With r2SCAN+rVV10, we obtain for SnIn<sub>4</sub>Te<sub>7</sub> in P-3m1 (remark: without LO-TO splitting) a highest optical phonon frequency at Γ of 158 cm⁻¹. With DFT (PBEsol), we obtain for Ag<sub>4</sub>SnSb in C2/m (remark: without LO-TO splitting) a highest optical phonon frequency at Γ of 176 cm⁻¹. With DFT (PBEsol), we obtain for Cs2RbRhF6 in R-3 (+2.25% shear strain between [11-20] and [0001]) (remark: without LO-TO splitting) a highest optical phonon frequency at Γ of 535 cm⁻¹. With SevenNet-0 (machine-learned potential), we obtain for ZnMn<sub>3</sub>Te<sub>4</sub> in R3m (remark: not the ground state; without LO-TO splitting) a highest optical phonon frequency at Γ of 173 cm⁻¹. With r2SCAN meta-GGA, we obtain for Ba<sub>2</sub>Mg<sub>3</sub>Al in R-3m (remark: without LO-TO splitting) a highest optical phonon frequency at Γ of 223 cm⁻¹. With PET-OMAD-S+D3(BJ) (machine-learned potential), we obtain for YHBrI in P6<sub>3</sub>mc (uniaxial strain ε = -2% along [0001]) (remark: without LO-TO splitting) a highest optical phonon frequency at Γ of 1051 cm⁻¹. Calculations on AuGaSe2 in P42/m (+2% biaxial strain in the (110) plane) with HSE06 hybrid DFT (remark: without LO-TO splitting) yield a highest optical phonon frequency at Γ of 285 cm⁻¹. With r2SCAN meta-GGA, we obtain for HfTaNb<sub>2</sub>Ge<sub>2</sub> in I4mm (remark: without LO-TO splitting) a highest optical phonon frequency at Γ of 313 cm⁻¹. With DFT (PBEsol), we obtain for MgY2GeN4 in I-42m (remark: without LO-TO splitting) a highest optical phonon frequency at Γ of 658 cm⁻¹. Calculations on CsTlCaBrI<sub>3</sub> in Imm2 with MACE-MPA-0 (machine-learned potential) (remark: without LO-TO splitting) yield a highest optical phonon frequency at Γ of 187 cm⁻¹. With DFT (PBEsol), we obtain for ordered Hf<sub>0.5</sub>Ti<sub>0.5</sub>IrAgGa in P-4m2 (remark: without LO-TO splitting) a highest optical phonon frequency at Γ of 251 cm⁻¹. Calculations on K<sub>2</sub>CsI<sub>2</sub>Br in Immm with PET-OMat-S (machine-learned potential) (remark: without LO-TO splitting) yield a highest optical phonon frequency at Γ of 100 cm⁻¹. Calculations on MoGe in P2<sub>1</sub>3 with r2SCAN meta-GGA (remark: without LO-TO splitting) yield a highest optical phonon frequency at Γ of 303 cm⁻¹. With MACE-MPA-0 (machine-learned potential), we obtain for CdLaCuGa<sub>2</sub> in I-4m2 (remark: without LO-TO splitting) a highest optical phonon frequency at Γ of 202 cm⁻¹. With r2SCAN meta-GGA, we obtain for KPH<sub>2</sub> in Imm2 (remark: without LO-TO splitting) a highest optical phonon frequency at Γ of 2348 cm⁻¹. Calculations on ordered Sn<sub>2.5</sub>Ge<sub>0.5</sub>Si<sub>2</sub>C in Cm ((001) plane strained biaxially by +2%) with DFT (PBEsol) (remark: without LO-TO splitting) yield a highest optical phonon frequency at Γ of 759 cm⁻¹.